DFT results

Within harmonic transition-state theory on optB88-vdW//rev-vdW-DF2, the reaction Ru(hfac)(CO)2* → Ru(CO)2* + hfac* on Ru(0001) (hfac: hexafluoroacetylacetonate) (remark: the same calculation in rev-vdW-DF2 missed its lab check on barriers; a ligand is bound by another atom than usual; the saddle has no imaginary mode on a rigid slab; the barrier may be too low, as DFT didn't follow the whole path) is found to have a log10(k_rev/s⁻¹) at 300 °C, per site at unit coverages of 8.7.

Within harmonic transition-state theory on RPBE//rev-vdW-DF2, the reaction AlH3(N(CH3)3)* → AlH3* + N(CH3)3* on Al/Cu-terminated θ-CuAl2(101) (remark: the barrier may be far too high, as the path may not begin at the reactant's lowest pose; it probably has a faster way to split) is found to have a log10(k_rev/s⁻¹) at 300 °C, per site at unit coverages of 8.8 and a base-10 logarithm of the reactive sticking coefficient at 300 °C of -5.8.

Within harmonic transition-state theory on r2SCAN+rVV10//rev-vdW-DF2, the reaction Si3H8* → SiH3SiH2* + SiH3* on Si-terminated TaSi2(10-12) precovered with 3.9 N(CH3)2 per nm² (1.53 nm² surface supercell) (remark: the same calculation in rev-vdW-DF2 missed its lab check on clean surfaces' barriers; the surface itself rearranges; an adsorbed state may be short-lived; the layer rearranges into a higher form than its reference, and a lower one may exist; only an estimate, as no saddle converged) is found to have a log10(k_rev/s⁻¹) at 300 °C, per site at unit coverages of -5.6.

Within harmonic transition-state theory on rev-vdW-DF2, the dissociation of adsorbed WI2 into adsorbed WI and I on W(110) (remark: this method missed its lab check on barriers; a pose with a barely broken bond is lower; the barrier may be too low, as DFT didn't follow the whole path) is found to have a log10(k_rev/s⁻¹) at 300 °C, per site at unit coverages of 13.1.

the reaction Ru(chd)* → Ru(cyclo[CH2CHCHCHCHCH])* + H* on Al/Ru-terminated RuAl(110) (chd: 1,3-cyclohexadiene) was studied in harmonic transition-state theory on optB88-vdW//rev-vdW-DF2 (remark: the same calculation in rev-vdW-DF2 missed its lab check on barriers; an adsorbate's ring lies on the surface, and has nearly left its metal; the barrier may be too low, as DFT didn't follow the whole path), where its log10(k_rev/s⁻¹) at 300 °C, per site at unit coverages equals 5.4.

Within harmonic transition-state theory on rev-vdW-DF2, SiHI2(ads) → SiHI(ads) + I(ads) on HfSi(210) (Si termination, b < c < a setting) (remark: this method missed its lab check on barriers) is found to have a log10(k_rev/s⁻¹) at 300 °C, per site at unit coverages of 9.4.

the reaction Ir(EtCp)(cod)* → Ir(cyclo[CCH2CH2CHCHCH2CH2CH])(EtCp)* + H* on Ir(111) (cod: 1,5-cyclooctadiene) was studied in harmonic transition-state theory on rev-vdW-DF2 (remark: this method missed its lab check on barriers; an adsorbate's ring lies on the surface, and has nearly left its metal), where its log10(k_rev/s⁻¹) at 300 °C, per site at unit coverages equals -12.4.

Within harmonic transition-state theory on RPBE//rev-vdW-DF2, SiH2I2* → SiHI2* + H* on NiSi(111), Ni/Si termination, 1.9 OCH(CH3)CH2NMe2 per nm² precoverage (1.54 nm² cell, dmap: 1-dimethylamino-2-propoxide) (remark: the layer rearranges into a lower form than its reference; the layer has a lower arrangement that the search missed) is found to have a log10(k_rev/s⁻¹) at 300 °C, per site at unit coverages of 9.5.

the reaction N2* → 2 N* on Si-terminated tetragonal WSi2(112) precovered with 14.5 Si per nm² (1.24 nm² surface supercell) was studied in harmonic transition-state theory on rev-vdW-DF2 (remark: this method missed its lab check on clean surfaces' barriers; the barrier may be far too high, as the path may not begin at the reactant's lowest pose; the search may have missed a lower arrangement of the layer), where its log10(k_rev/s⁻¹) at 300 °C, per site at unit coverages equals -22.8 and its base-10 logarithm of the reactive sticking coefficient at 300 °C equals -9.8.

H atom transfer from adsorbed CH3CH(CH3)CH3 to the Al-terminated NiAl(100) surface, leaving CH3C(CH3)CH3* was studied in harmonic transition-state theory on RPBE//rev-vdW-DF2, where its log10(k_rev/s⁻¹) at 300 °C, per site at unit coverages equals -0.7 and its base-10 logarithm of the reactive sticking coefficient at 300 °C equals -17.0.

the reaction Rh(MeCp)(chd)* + H* → Rh(chd)* + MeCpH* on Rh(100) (MeCpH: 1-methylcyclopentadiene, chd: 1,3-cyclohexadiene) was studied in harmonic transition-state theory on rev-vdW-DF2 (remark: this method missed its lab check on barriers; the path may rise further; only an estimate, as no saddle converged), where its log10(k_rev/s⁻¹) at 300 °C, per site at unit coverages equals -5.9.

Within harmonic transition-state theory on RPBE//rev-vdW-DF2, the reaction Mo(CO)4* → Mo(CO)3* + CO* on Mo/Si-terminated tetragonal MoSi2(110) is found to have a log10(k_rev/s⁻¹) at 300 °C, per site at unit coverages of 6.9.

Within harmonic transition-state theory on RPBE//rev-vdW-DF2, the surface reaction MoF6(ads) + B(ads) → MoF5(ads) + BF(ads) on Mo(110) bearing 23.2 preadsorbed B per nm² (1.12 nm² surface supercell) (remark: a ligand has nearly left the adsorbed molecule; the path's real top is probably higher; only an estimate, as no saddle converged) is found to have a log10(k_rev/s⁻¹) at 300 °C, per site at unit coverages of 4.7.

the elementary step SiH2I2(ads) → SiHI2(ads) + H(ads) on PF3-precovered (2.9 nm⁻²) δ-Ni2Si(100) with Ni termination, indexed in the b < a < c setting (1.05 nm² surface supercell) was studied in harmonic transition-state theory on RPBE//rev-vdW-DF2 (remark: the layer rearranges into a higher form than its reference, and a lower one may exist), where its log10(k_rev/s⁻¹) at 300 °C, per site at unit coverages equals 9.5 and its common logarithm of the reaction probability per surface collision from the gas phase at 300 °C, layer blocking not included equals -1.2.

Within harmonic transition-state theory on r2SCAN+rVV10//rev-vdW-DF2, the dissociation of adsorbed SiH2F2 into adsorbed SiH2F and F on Pt(111) (remark: the same calculation in rev-vdW-DF2 missed its lab check on barriers; it probably has a faster way to split; only an estimate, as no saddle converged; a reactant or product has no intact minimum) is found to have a log10(k_rev/s⁻¹) at 300 °C, per site at unit coverages of 13.1.

Within harmonic transition-state theory on optB88-vdW//rev-vdW-DF2, the reaction Mo(NH3)I2* → MoI2* + NH3* on Mo/N-terminated β-Mo2N(001) (remark: the same calculation in rev-vdW-DF2 missed its lab check on barriers; the program warned about an electronic state; the barrier may be far too high, as the path may not begin at the reactant's lowest pose) is found to have a log10(k_rev/s⁻¹) at 300 °C, per site at unit coverages of 5.9.

Within harmonic transition-state theory on r2SCAN+rVV10//rev-vdW-DF2, the reaction TaH(NH2)Cp2* → Ta(NH2)Cp2* + H* on N-terminated ε-TaN(10-11) (remark: the same calculation in rev-vdW-DF2 missed its lab check on barriers) is found to have a log10(k_rev/s⁻¹) at 300 °C, per site at unit coverages of 1.7.

Within harmonic transition-state theory on rev-vdW-DF2, cleavage of Si3H8* into SiH3SiHSiH3* + H* on a NiSi2(111) slab terminated by Si and pre-covered by 1.7 PF3 per nm² (1.15 nm² surface supercell) (remark: this method missed its lab check on clean surfaces' barriers; an adsorbed state may be short-lived) is found to have a log10(k_rev/s⁻¹) at 300 °C, per site at unit coverages of 0.1.

Within harmonic transition-state theory on optB88-vdW//rev-vdW-DF2, the reaction Si3H8* → SiH3SiH2* + SiH3* on Si-terminated IrSi(011) (axes b < a < c) precovered with 4.4 PF3 per nm² (1.57 nm² surface supercell) (remark: the same calculation in rev-vdW-DF2 missed its lab check on clean surfaces' barriers; the surface itself rearranges; a bond is so stretched that an adsorbate may be little more than its pieces; an adsorbed state may be short-lived; further bonds break past the saddle) is found to have a log10(k_rev/s⁻¹) at 300 °C, per site at unit coverages of -5.4.

the reaction Co(acac)3* → Co(acac)2* + acac* on Si-terminated CoSi2(111) precovered with 4.0 Si per nm² (1.49 nm² cell, acac: acetylacetonate) was studied in harmonic transition-state theory on rev-vdW-DF2 (remark: this method missed its lab check on clean surfaces' barriers; the surface itself rearranges; DFT didn't follow the whole path), where its log10(k_rev/s⁻¹) at 300 °C, per site at unit coverages equals -3.0.

the reaction TiCp2* + H* → Ti(Cp)* + CpH* on Si-terminated TiSi(210) (axes b < c < a) was studied in harmonic transition-state theory on RPBE//rev-vdW-DF2 (remark: the path may rise further; only an estimate, as no saddle converged), where its log10(k_rev/s⁻¹) at 300 °C, per site at unit coverages equals 2.9.

the reaction TiCp2* → Ti(cyclo[CCHCHCHCH])(Cp)* + H* on Si/Ti-terminated Ti5Si3(0001) was studied in harmonic transition-state theory on RPBE//rev-vdW-DF2 (remark: the program warned about an electronic state; an adsorbate's ring lies on the surface, and has nearly left its metal), where its log10(k_rev/s⁻¹) at 300 °C, per site at unit coverages equals -4.5.

Within harmonic transition-state theory on rev-vdW-DF2, the reaction cyclo[C(CH2)CCHCHCH]* → cyclo[C(CH)CCHCHCH]* + H* on Si-terminated PtSi(011) (axes b < a < c) precovered with 15.8 Si per nm² (1.58 nm² surface supercell) (remark: this method missed its lab check on clean surfaces' barriers; the surface itself rearranges; the layer rearranges into a lower form than its reference; an adsorbed state may be short-lived; the layer rearranges into a higher form than its reference, and a lower one may exist; the search may have missed a lower arrangement of the layer) is found to have a log10(k_rev/s⁻¹) at 300 °C, per site at unit coverages of 3.7.

H loss from SiH3CH3* to form SiH2CH3* and H* on the Si-terminated (111) facet of C54-type TiSi2 already bearing 5.9 I adatoms per nm² (1.36 nm² surface supercell) was studied in harmonic transition-state theory on r2SCAN+rVV10//rev-vdW-DF2 (remark: the same calculation in rev-vdW-DF2 missed its lab check on clean surfaces' barriers; the surface itself rearranges; the layer has a lower arrangement that the search missed; the layer rearranges into a higher form than its reference, and a lower one may exist), where its log10(k_rev/s⁻¹) at 300 °C, per site at unit coverages equals 6.0.

SiH2I2* dissociation to SiHI2* and H* on the Co/Si-terminated CoSi(100) surface at a preadsorbed CO coverage of 3.4 nm⁻² (1.17 nm² surface supercell) was studied in harmonic transition-state theory on r2SCAN+rVV10//rev-vdW-DF2 (remark: the same calculation in rev-vdW-DF2 missed its lab check on clean surfaces' barriers; the slab's lower magnetic state isn't used), where its log10(k_rev/s⁻¹) at 300 °C, per site at unit coverages equals 10.5 and its common logarithm of the reaction probability per surface collision from the gas phase at 300 °C, layer blocking not included equals 0.0.

Within harmonic transition-state theory on RPBE//rev-vdW-DF2, the reaction Ni(iPr-dad)2* → Ni(CH3CH(CH3)NCHCHNC(CH3)CH3)(iPr-dad)* + H* on Ni(111) (iPr-dad: 1,4-diisopropyl-1,4-diazabutadiene) (remark: close to its periodic image, so may depend on the cell's size; the barrier may be far too high, as the path may not begin at the reactant's lowest pose) is found to have a log10(k_rev/s⁻¹) at 300 °C, per site at unit coverages of -0.8.